Calculated properties

Formula, Functional, Result
Pm-3m MgAg(111) on P-3m1 CaMg2Bi2(0001), r²SCAN+rVV10, minimum interfacial distance 2.82 angstrom; interface dipole 0.541 eV
Cd(0001) deposited on Ca2Ga2O5(010), r²SCAN+rVV10, minimum interfacial distance 2.29 angstrom; interface dipole -0.0620 eV
Mo2C(010) deposited on SrSi6N8(010), r²SCAN+rVV10, minimum interfacial distance 1.93 angstrom; interface dipole -0.0663 eV
Ir(111) deposited on RbCl(100), r²SCAN+rVV10, minimum interfacial distance 2.53 angstrom; interface dipole 2.04 eV
R32 Ni3S2(10-11) on Fm-3m CaF2(110), r²SCAN+rVV10, minimum interfacial distance 2.08 angstrom; interface dipole 1.29 eV
P21/m Nb2Se3(10-1) on R-3m NaErS2(0001), r²SCAN+rVV10, minimum interfacial distance 2.78 angstrom; interface dipole 1.52 eV
Pd20Te7(01-12) deposited on FeSi2(110), r²SCAN+rVV10, minimum interfacial distance 2.29 angstrom; interface dipole -0.159 eV
Fm-3m Ni(100) on Fm-3m YN(100), r²SCAN+rVV10, minimum interfacial distance 2.04 angstrom; interface dipole 2.11 eV
Ag(100) deposited on RuSi(100), r²SCAN+rVV10, minimum interfacial distance 2.48 angstrom; interface dipole -0.451 eV
Bi2Te3(0001) deposited on zinc-blende BN(111)B, r²SCAN+rVV10, minimum interfacial distance 2.13 angstrom; interface dipole -1.03 eV
Fm-3m Ag(111) on P-3c1 Mg4Nb2O9(0001), r²SCAN+rVV10, minimum interfacial distance 2.75 angstrom; interface dipole 1.17 eV
Fm-3m Cu(111) on Fm-3m Mg2Sn(111), r²SCAN+rVV10, minimum interfacial distance 2.40 angstrom; interface dipole 1.60 eV
TiC(100) deposited on SnF3(100), r²SCAN+rVV10, minimum interfacial distance 2.10 angstrom; interface dipole -1.71 eV
TaSb2(20-1) deposited on PbClF(001), r²SCAN+rVV10, minimum interfacial distance 3.38 angstrom; interface dipole -0.0191 eV
"P-62m TaN(10-10) on Fm-3m ScAs(100), fit 2", r²SCAN+rVV10, minimum interfacial distance 2.15 angstrom
Cr(110) deposited on GaAs(110), r²SCAN+rVV10, minimum interfacial distance 2.47 angstrom; interface dipole 0.905 eV